{"compound": "4H-SiC", "space_group": "P63mc", "system": "P on C's site, 4H polytype, quasi-cubic (k) C site, charge +1, no free-carrier scattering, 1e20 defects/cm³", "method": "PBEsol (partly with r²SCAN force constants) + T-matrix and Boltzmann transport", "remark": "the same calculation in r2SCAN missed its lab check on dopants that give free carriers", "mean rate of pure mass-difference scattering of phonons by defects at 2 THz [ns⁻¹]": 0.039, "mean rate of pure mass-difference scattering of phonons by defects at 3 THz [ns⁻¹]": 0.21, "mean rate of pure mass-difference scattering of phonons by defects at 4 THz [ns⁻¹]": 0.78, "mean rate of pure mass-difference scattering of phonons by defects at 6 THz [ns⁻¹]": 6.4, "mean rate of pure mass-difference scattering of phonons by defects at 8 THz [ns⁻¹]": 29, "mean rate of pure mass-difference scattering of phonons by defects at 12 THz [ns⁻¹]": 15}
{"compound": "cubic boron arsenide", "system": "chlorine at the arsenic position, defect conc. 1E20/cm³, zero charge, 2 unpaired e⁻", "method": "HSE06 (partly with r²SCAN force constants) + T-matrix and Boltzmann transport", "remark": "the same calculation in r2SCAN missed its lab check; leaves out scattering by the defect's spin or reorientation; from a small supercell, whose images affect the defect strongly", "mean rate of pure mass-difference scattering of phonons by defects at 1.5 THz [ns⁻¹]": 0.057, "mean rate of pure mass-difference scattering of phonons by defects at 2 THz [ns⁻¹]": 0.18, "mean rate of pure mass-difference scattering of phonons by defects at 3 THz [ns⁻¹]": 0.96, "mean rate of pure mass-difference scattering of phonons by defects at 4 THz [ns⁻¹]": 3.7, "mean rate of pure mass-difference scattering of phonons by defects at 6 THz [ns⁻¹]": 27, "mean rate of pure mass-difference scattering of phonons by defects at 8 THz [ns⁻¹]": 47}
{"compound": "Ge (germanium)", "system": "substitutional zirconium atom, 1 x 10^20 uncharged defects per cm³, zirconium relaxed away from the ideal site", "method": "PBEsol (partly with r²SCAN force constants) + T-matrix and Boltzmann transport", "remark": "the same calculation in r2SCAN missed its lab check; from a small supercell, whose images affect the defect strongly; the host's gap nearly or wholly closes in this functional", "mean rate of pure mass-difference scattering of phonons by defects at 0.5 THz [ns⁻¹]": 0.00094, "mean rate of pure mass-difference scattering of phonons by defects at 1 THz [ns⁻¹]": 0.019, "mean rate of pure mass-difference scattering of phonons by defects at 1.5 THz [ns⁻¹]": 0.20, "mean rate of pure mass-difference scattering of phonons by defects at 2 THz [ns⁻¹]": 1.7, "mean rate of pure mass-difference scattering of phonons by defects at 3 THz [ns⁻¹]": 1.8, "mean rate of pure mass-difference scattering of phonons by defects at 4 THz [ns⁻¹]": 0.53}
{"compound": "zinc-blende InP", "space_group": "F-43m", "system": "C on In's site, neutral, 1 unpaired electron, C relaxed off the site, 1e20 defects/cm³", "method": "HSE06 (partly with r²SCAN force constants) + T-matrix and Boltzmann transport", "remark": "the same calculation in r2SCAN missed its lab check; leaves out scattering by the defect's spin or reorientation", "mean rate of pure mass-difference scattering of phonons by defects at 0.5 THz [ns⁻¹]": 0.035, "mean rate of pure mass-difference scattering of phonons by defects at 1 THz [ns⁻¹]": 0.59, "mean rate of pure mass-difference scattering of phonons by defects at 1.5 THz [ns⁻¹]": 3.5, "mean rate of pure mass-difference scattering of phonons by defects at 2 THz [ns⁻¹]": 14, "mean rate of pure mass-difference scattering of phonons by defects at 3 THz [ns⁻¹]": 73}
{"compound": "zinc-blende AlP", "space_group": "F-43m", "system": "Zn on Al's site, charge -1, no free-carrier scattering, 1e20 defects/cm³", "method": "r²SCAN + T-matrix and Boltzmann transport", "remark": "this method missed its lab check on dopants that give free carriers", "mean rate of pure mass-difference scattering of phonons by defects at 1 THz [ns⁻¹]": 0.074, "mean rate of pure mass-difference scattering of phonons by defects at 1.5 THz [ns⁻¹]": 0.47, "mean rate of pure mass-difference scattering of phonons by defects at 2 THz [ns⁻¹]": 2.1, "mean rate of pure mass-difference scattering of phonons by defects at 3 THz [ns⁻¹]": 39, "mean rate of pure mass-difference scattering of phonons by defects at 4 THz [ns⁻¹]": 63, "mean rate of pure mass-difference scattering of phonons by defects at 6 THz [ns⁻¹]": 34}
{"compound": "β-gallium(III) oxide", "system": "antimony at the gallium position, octahedrally coordinated Ga site, q = +2, defect density 1e20 cm⁻³, without phonon-carrier scattering", "method": "HSE06 (partly with r²SCAN force constants) + T-matrix and Boltzmann transport", "remark": "the same calculation in r2SCAN missed its lab check on dopants that give free carriers; the longest shear waves are probably too slow", "mean rate of pure mass-difference scattering of phonons by defects at 1 THz [ns⁻¹]": 0.048}
{"compound": "c-boron phosphide", "system": "silicon at the phosphorus position, q = -1, defect density 1×10²⁰ cm⁻³, without phonon-carrier scattering", "method": "HSE06 (partly with r²SCAN force constants) + T-matrix and Boltzmann transport", "remark": "the same calculation in r2SCAN missed its lab check on dopants that give free carriers; the change in the bonds probably reaches beyond the atoms calculated", "mean rate of pure mass-difference scattering of phonons by defects at 1.5 THz [ns⁻¹]": 0.00029, "mean rate of pure mass-difference scattering of phonons by defects at 2 THz [ns⁻¹]": 0.00094, "mean rate of pure mass-difference scattering of phonons by defects at 3 THz [ns⁻¹]": 0.0051, "mean rate of pure mass-difference scattering of phonons by defects at 4 THz [ns⁻¹]": 0.018, "mean rate of pure mass-difference scattering of phonons by defects at 6 THz [ns⁻¹]": 0.14, "mean rate of pure mass-difference scattering of phonons by defects at 8 THz [ns⁻¹]": 0.77}
{"compound": "wurtzite ZnO", "space_group": "P63mc", "system": "Ca on Zn's site, neutral, 1e20 defects/cm³", "method": "PBEsol (partly with r²SCAN force constants) + T-matrix and Boltzmann transport", "remark": "the same calculation in r2SCAN missed its lab check", "mean rate of pure mass-difference scattering of phonons by defects at 1.5 THz [ns⁻¹]": 0.14, "mean rate of pure mass-difference scattering of phonons by defects at 2 THz [ns⁻¹]": 0.47, "mean rate of pure mass-difference scattering of phonons by defects at 3 THz [ns⁻¹]": 5.5, "mean rate of pure mass-difference scattering of phonons by defects at 4 THz [ns⁻¹]": 14}
{"compound": "β-silicon nitride", "system": "beryllium at the silicon position, q = -2, defect density 1×10²⁰ cm⁻³, without phonon-carrier scattering", "method": "HSE06 (partly with r²SCAN force constants) + T-matrix and Boltzmann transport", "remark": "the same calculation in r2SCAN missed its lab check on dopants that give free carriers; the change in the bonds probably reaches beyond the atoms calculated; this method makes the pure crystal's conductivity far too high", "mean rate of pure mass-difference scattering of phonons by defects at 2 THz [ns⁻¹]": 0.056, "mean rate of pure mass-difference scattering of phonons by defects at 3 THz [ns⁻¹]": 0.36, "mean rate of pure mass-difference scattering of phonons by defects at 4 THz [ns⁻¹]": 0.86, "mean rate of pure mass-difference scattering of phonons by defects at 6 THz [ns⁻¹]": 4.5, "mean rate of pure mass-difference scattering of phonons by defects at 8 THz [ns⁻¹]": 14, "mean rate of pure mass-difference scattering of phonons by defects at 12 THz [ns⁻¹]": 25}
{"compound": "GaAs (gallium arsenide)", "system": "nickel at the gallium position, q = -1, S = 2/2, without phonon–carrier scattering, n_def = 1×10²⁰ cm⁻³", "method": "PBEsol (partly with r²SCAN force constants) + T-matrix and Boltzmann transport", "remark": "the same calculation in r2SCAN missed its lab check on dopants that give free carriers; leaves out scattering by the defect's spin or reorientation; from a small supercell, whose images affect the defect strongly; sensitive to a small gap between the defect's levels", "mean rate of pure mass-difference scattering of phonons by defects at 0.5 THz [ns⁻¹]": 0.00034, "mean rate of pure mass-difference scattering of phonons by defects at 1 THz [ns⁻¹]": 0.0070, "mean rate of pure mass-difference scattering of phonons by defects at 1.5 THz [ns⁻¹]": 0.065, "mean rate of pure mass-difference scattering of phonons by defects at 2 THz [ns⁻¹]": 0.53, "mean rate of pure mass-difference scattering of phonons by defects at 3 THz [ns⁻¹]": 1.4, "mean rate of pure mass-difference scattering of phonons by defects at 4 THz [ns⁻¹]": 0.22}
{"compound": "AlSb", "space_group": "F-43m", "system": "Be on Al's site, charge -1, no free-carrier scattering, 1e20 defects/cm³", "method": "HSE06 (partly with r²SCAN force constants) + T-matrix and Boltzmann transport", "remark": "the same calculation in r2SCAN missed its lab check on dopants that give free carriers", "mean rate of pure mass-difference scattering of phonons by defects at 0.5 THz [ns⁻¹]": 0.0013, "mean rate of pure mass-difference scattering of phonons by defects at 1 THz [ns⁻¹]": 0.025, "mean rate of pure mass-difference scattering of phonons by defects at 1.5 THz [ns⁻¹]": 0.21, "mean rate of pure mass-difference scattering of phonons by defects at 2 THz [ns⁻¹]": 1.2, "mean rate of pure mass-difference scattering of phonons by defects at 3 THz [ns⁻¹]": 2.3}
{"compound": "sapphire (aluminum oxide)", "system": "carbon at the oxygen position, defect charge +4, off-center C resembling an interstitial next to a vacancy, scattering by free carriers excluded, 1e20 defects per cm³", "method": "PBEsol (partly with r²SCAN force constants) + T-matrix and Boltzmann transport", "remark": "the same calculation in r2SCAN missed its lab check on dopants that give free carriers", "mean rate of pure mass-difference scattering of phonons by defects at 2 THz [ns⁻¹]": 0.0017, "mean rate of pure mass-difference scattering of phonons by defects at 3 THz [ns⁻¹]": 0.0083, "mean rate of pure mass-difference scattering of phonons by defects at 4 THz [ns⁻¹]": 0.026, "mean rate of pure mass-difference scattering of phonons by defects at 6 THz [ns⁻¹]": 0.14, "mean rate of pure mass-difference scattering of phonons by defects at 8 THz [ns⁻¹]": 0.30, "mean rate of pure mass-difference scattering of phonons by defects at 12 THz [ns⁻¹]": 6.7}
{"compound": "AlAs (aluminum arsenide)", "system": "lanthanum at the aluminum position, neutral, defect concentration 1 × 10²⁰ cm⁻³", "method": "r²SCAN + T-matrix and Boltzmann transport", "remark": "this method missed its lab check", "mean rate of pure mass-difference scattering of phonons by defects at 0.5 THz [ns⁻¹]": 0.037, "mean rate of pure mass-difference scattering of phonons by defects at 1 THz [ns⁻¹]": 0.85, "mean rate of pure mass-difference scattering of phonons by defects at 1.5 THz [ns⁻¹]": 9.0, "mean rate of pure mass-difference scattering of phonons by defects at 2 THz [ns⁻¹]": 96, "mean rate of pure mass-difference scattering of phonons by defects at 3 THz [ns⁻¹]": 47, "mean rate of pure mass-difference scattering of phonons by defects at 4 THz [ns⁻¹]": 35}
{"compound": "GaN (gallium nitride)", "system": "scandium at the gallium position, neutral, defect concentration 1 × 10²⁰ cm⁻³", "method": "HSE06 (partly with r²SCAN force constants) + T-matrix and Boltzmann transport", "remark": "the same calculation in r2SCAN missed its lab check; from a small supercell, whose images affect the defect strongly", "mean rate of pure mass-difference scattering of phonons by defects at 1 THz [ns⁻¹]": 0.0054, "mean rate of pure mass-difference scattering of phonons by defects at 1.5 THz [ns⁻¹]": 0.027, "mean rate of pure mass-difference scattering of phonons by defects at 2 THz [ns⁻¹]": 0.088, "mean rate of pure mass-difference scattering of phonons by defects at 3 THz [ns⁻¹]": 0.48, "mean rate of pure mass-difference scattering of phonons by defects at 4 THz [ns⁻¹]": 2.0, "mean rate of pure mass-difference scattering of phonons by defects at 6 THz [ns⁻¹]": 17}
{"compound": "AlN (aluminum nitride)", "system": "tantalum at the aluminum position, q = +2, defect density 1×10²⁰ cm⁻³, without phonon-carrier scattering", "method": "HSE06 (partly with r²SCAN force constants) + T-matrix and Boltzmann transport", "remark": "the same calculation in r2SCAN missed its lab check on dopants that give free carriers", "mean rate of pure mass-difference scattering of phonons by defects at 2 THz [ns⁻¹]": 7.0, "mean rate of pure mass-difference scattering of phonons by defects at 3 THz [ns⁻¹]": 120, "mean rate of pure mass-difference scattering of phonons by defects at 4 THz [ns⁻¹]": 540, "mean rate of pure mass-difference scattering of phonons by defects at 6 THz [ns⁻¹]": 88, "mean rate of pure mass-difference scattering of phonons by defects at 8 THz [ns⁻¹]": 58, "mean rate of pure mass-difference scattering of phonons by defects at 12 THz [ns⁻¹]": 76}
{"compound": "InAs (indium arsenide)", "system": "boron at the arsenic position, q = -2, defect density 1×10²⁰ cm⁻³, without phonon-carrier scattering", "method": "HSE06 (partly with r²SCAN force constants) + T-matrix and Boltzmann transport", "remark": "the same calculation in r2SCAN missed its lab check on dopants that give free carriers", "mean rate of pure mass-difference scattering of phonons by defects at 0.5 THz [ns⁻¹]": 0.016, "mean rate of pure mass-difference scattering of phonons by defects at 1 THz [ns⁻¹]": 0.32, "mean rate of pure mass-difference scattering of phonons by defects at 1.5 THz [ns⁻¹]": 3.2, "mean rate of pure mass-difference scattering of phonons by defects at 2 THz [ns⁻¹]": 10}
{"compound": "C", "space_group": "Fd-3m", "system": "Sc on C's site, charge -1, no free-carrier scattering, 1e20 defects/cm³", "method": "r²SCAN + T-matrix and Boltzmann transport", "remark": "this method missed its lab check on dopants that give free carriers", "mean rate of pure mass-difference scattering of phonons by defects at 4 THz [ns⁻¹]": 0.38, "mean rate of pure mass-difference scattering of phonons by defects at 6 THz [ns⁻¹]": 2.6, "mean rate of pure mass-difference scattering of phonons by defects at 8 THz [ns⁻¹]": 13, "mean rate of pure mass-difference scattering of phonons by defects at 12 THz [ns⁻¹]": 260, "mean rate of pure mass-difference scattering of phonons by defects at 16 THz [ns⁻¹]": 110, "mean rate of pure mass-difference scattering of phonons by defects at 24 THz [ns⁻¹]": 72}
{"compound": "ZnInGaO₄ (indium gallium zinc oxide)", "space_group": "R3m", "system": "niobium at the indium position, ordered structure, +2 charge state, defect concentration 1×10²⁰ cm⁻³, electron-phonon scattering neglected", "method": "r²SCAN + T-matrix and Boltzmann transport", "remark": "this method missed its lab check on dopants that give free carriers; the change in the bonds probably reaches beyond the atoms calculated; the real, disordered material conducts heat much less well", "mean rate of pure mass-difference scattering of phonons by defects at 0.5 THz [ns⁻¹]": 0.00056, "mean rate of pure mass-difference scattering of phonons by defects at 1 THz [ns⁻¹]": 0.0086, "mean rate of pure mass-difference scattering of phonons by defects at 1.5 THz [ns⁻¹]": 0.049, "mean rate of pure mass-difference scattering of phonons by defects at 2 THz [ns⁻¹]": 0.14, "mean rate of pure mass-difference scattering of phonons by defects at 3 THz [ns⁻¹]": 13, "mean rate of pure mass-difference scattering of phonons by defects at 4 THz [ns⁻¹]": 3.6}
{"compound": "diamond cubic Si", "space_group": "Fd-3m", "system": "Mg on Si's site, charge -2, no free-carrier scattering, 1e20 defects/cm³", "method": "r²SCAN + T-matrix and Boltzmann transport", "remark": "this method missed its lab check on dopants that give free carriers", "mean rate of pure mass-difference scattering of phonons by defects at 1 THz [ns⁻¹]": 0.00048, "mean rate of pure mass-difference scattering of phonons by defects at 1.5 THz [ns⁻¹]": 0.0025, "mean rate of pure mass-difference scattering of phonons by defects at 2 THz [ns⁻¹]": 0.0088, "mean rate of pure mass-difference scattering of phonons by defects at 3 THz [ns⁻¹]": 0.067, "mean rate of pure mass-difference scattering of phonons by defects at 4 THz [ns⁻¹]": 0.45, "mean rate of pure mass-difference scattering of phonons by defects at 6 THz [ns⁻¹]": 1.1}
{"compound": "rutile tin dioxide", "space_group": "P4₂/mnm", "system": "indium at the tin position, q = -1, defect density 1×10²⁰ cm⁻³, without phonon-carrier scattering", "method": "HSE06 (partly with r²SCAN force constants) + T-matrix and Boltzmann transport", "remark": "the same calculation in r2SCAN missed its lab check on dopants that give free carriers", "mean rate of pure mass-difference scattering of phonons by defects at 1.5 THz [ns⁻¹]": 0.00092, "mean rate of pure mass-difference scattering of phonons by defects at 2 THz [ns⁻¹]": 0.0035, "mean rate of pure mass-difference scattering of phonons by defects at 3 THz [ns⁻¹]": 0.031, "mean rate of pure mass-difference scattering of phonons by defects at 4 THz [ns⁻¹]": 0.17, "mean rate of pure mass-difference scattering of phonons by defects at 6 THz [ns⁻¹]": 0.18, "mean rate of pure mass-difference scattering of phonons by defects at 8 THz [ns⁻¹]": 0.098}
{"compound": "GaSb (gallium antimonide)", "system": "aluminum at the gallium position, neutral, defect concentration 1 × 10²⁰ cm⁻³", "method": "HSE06 (partly with r²SCAN force constants) + T-matrix and Boltzmann transport", "remark": "the same calculation in r2SCAN missed its lab check", "mean rate of pure mass-difference scattering of phonons by defects at 0.5 THz [ns⁻¹]": 0.0061, "mean rate of pure mass-difference scattering of phonons by defects at 1 THz [ns⁻¹]": 0.12, "mean rate of pure mass-difference scattering of phonons by defects at 1.5 THz [ns⁻¹]": 1.5, "mean rate of pure mass-difference scattering of phonons by defects at 2 THz [ns⁻¹]": 8.6, "mean rate of pure mass-difference scattering of phonons by defects at 3 THz [ns⁻¹]": 6.2}
{"compound": "GaP (gallium phosphide)", "system": "hydrogen at the phosphorus position, 1E20 defects/cm3 of charge +2, H relaxes away from the ideal site, phonon scattering by carriers not included", "method": "r²SCAN + T-matrix and Boltzmann transport", "remark": "this method missed its lab check on dopants that give free carriers; rough, as an atom is too loosely held to be harmonic", "mean rate of pure mass-difference scattering of phonons by defects at 0.5 THz [ns⁻¹]": 0.0016, "mean rate of pure mass-difference scattering of phonons by defects at 1 THz [ns⁻¹]": 0.027, "mean rate of pure mass-difference scattering of phonons by defects at 1.5 THz [ns⁻¹]": 0.15, "mean rate of pure mass-difference scattering of phonons by defects at 2 THz [ns⁻¹]": 0.53, "mean rate of pure mass-difference scattering of phonons by defects at 3 THz [ns⁻¹]": 4.6}
{"compound": "zincblende Ge₀.₅Si₀.₅", "space_group": "F4̄3m", "system": "bismuth at the germanium position, ordered structure, +1 charge state, defect concentration 1×10²⁰ cm⁻³, electron-phonon scattering neglected", "method": "PBEsol (partly with r²SCAN force constants) + T-matrix and Boltzmann transport", "remark": "the same calculation in r2SCAN missed its lab check on dopants that give free carriers; the real, disordered material conducts heat much less well", "mean rate of pure mass-difference scattering of phonons by defects at 0.5 THz [ns⁻¹]": 0.046, "mean rate of pure mass-difference scattering of phonons by defects at 1 THz [ns⁻¹]": 1.1, "mean rate of pure mass-difference scattering of phonons by defects at 1.5 THz [ns⁻¹]": 15, "mean rate of pure mass-difference scattering of phonons by defects at 2 THz [ns⁻¹]": 170, "mean rate of pure mass-difference scattering of phonons by defects at 3 THz [ns⁻¹]": 33, "mean rate of pure mass-difference scattering of phonons by defects at 4 THz [ns⁻¹]": 35}
{"compound": "monoclinic hafnia", "space_group": "P2₁/c", "system": "carbon at the hafnium position, defect charge -4, off-center C resembling an interstitial next to a vacancy, scattering by free carriers excluded, 1e20 defects per cm³", "method": "r²SCAN + T-matrix and Boltzmann transport", "remark": "this method missed its lab check on dopants that give free carriers; the host's anharmonic force constants fit less well than usual", "mean rate of pure mass-difference scattering of phonons by defects at 1.5 THz [ns⁻¹]": 0.86, "mean rate of pure mass-difference scattering of phonons by defects at 2 THz [ns⁻¹]": 2.6, "mean rate of pure mass-difference scattering of phonons by defects at 3 THz [ns⁻¹]": 14, "mean rate of pure mass-difference scattering of phonons by defects at 4 THz [ns⁻¹]": 39, "mean rate of pure mass-difference scattering of phonons by defects at 6 THz [ns⁻¹]": 52, "mean rate of pure mass-difference scattering of phonons by defects at 8 THz [ns⁻¹]": 16}
{"compound": "MgO", "space_group": "Fm-3m", "system": "P on Mg's site, charge +1, no free-carrier scattering, 1e20 defects/cm³", "method": "r²SCAN + T-matrix and Boltzmann transport", "remark": "this method missed its lab check on dopants that give free carriers", "mean rate of pure mass-difference scattering of phonons by defects at 2 THz [ns⁻¹]": 0.0070, "mean rate of pure mass-difference scattering of phonons by defects at 3 THz [ns⁻¹]": 0.040, "mean rate of pure mass-difference scattering of phonons by defects at 4 THz [ns⁻¹]": 0.15, "mean rate of pure mass-difference scattering of phonons by defects at 6 THz [ns⁻¹]": 1.4, "mean rate of pure mass-difference scattering of phonons by defects at 8 THz [ns⁻¹]": 15, "mean rate of pure mass-difference scattering of phonons by defects at 12 THz [ns⁻¹]": 4.8}